Crystal; Space group; Functional; Formation energy from the elements [eV/atom]
SrAl2TiO6; R32; rSCAN; -3.1